First-principles data

Sn$_{2}$GeAs$_{4}$ in P2$_{1}$/m, monoclinic by r2SCAN => ⟨d$_{NN}$⟩ (As site, 3-fold coordination) 2.593 angstrom
GeSiAs2O in Cc by PBEsol => ⟨d$_{NN}$⟩ (As site, 3-fold coordination) 2.418 angstrom